| Compound | System | Theory | Remark | Segregation energy from interstitial solution in bulk copper to the energetically most favourable site (negative if bound) [eV] |
|---|---|---|---|---|
| fcc Cu Σ11 (113)[1-10] symmetric tilt grain boundary containing N solute | 1 solute atom per 0.85 nm² | RPBE | the same calculation in r2SCAN missed its lab check | -0.44 |